First-principles data

Within r2SCAN+rVV10, interstitial Mo in zinc-blende GaSb (F-43m) is found to have a Q_Bader(Mo), q = +1 of 0.40 e and a Q_Bader(Mo), q = 0 of 0.28 e.